Simulation summary

With r²SCAN+rVV10, we obtain for Rb2Ag2UTe4 in C2/m, no. 12 a band centre from the valence band top (filled shells, U 5f) of -0.76 eV, an electrons per atom (filled shells, Te 5s) of 1.7, a band centre from the valence band top (filled shells, Te 5s) of -10.81 eV, an electrons per atom (filled shells, Te 5p) of 4.7 and a band centre from the valence band top (filled shells, Te 5p) of -2.28 eV.
With r²SCAN+rVV10, we obtain for Cs2Rh2NpS6 in C2/m, no. 12 a band centre from the valence band top (filled shells, Cs 5p) of -9.21 eV and a band centre from the valence band top (filled shells, Rh 4d) of -2.60 eV.
With r2SCAN, we obtain for FeBON in Pmc2_1, no. 26 a band centre from the valence band top (filled shells, N 2p) of -5.11 eV.
With r²SCAN+rVV10, we obtain for K2Li2USe4 in C2/m, no. 12 a band centre from the valence band top (filled shells, K 3p) of -14.19 eV and a band centre from the valence band top (filled shells, U 5f) of -0.77 eV.
With r²SCAN+rVV10, we obtain for ThIBr in P3m1, no. 156 a band centre from the valence band top (filled shells, Br 4p) of -4.44 eV.
With r²SCAN+rVV10, we obtain for Cs6TlTe4 in P6_3mc, no. 186 a band centre from the valence band top (filled shells, Te 5s) of -10.13 eV, an electrons per atom (filled shells, Te 5p) of 5.1 and a band centre from the valence band top (filled shells, Te 5p) of -1.52 eV.